Calculated properties

Formula; Space group; Theory; Formation energy [eV per atom]
SrCaS6; P-4; AM05; -1.08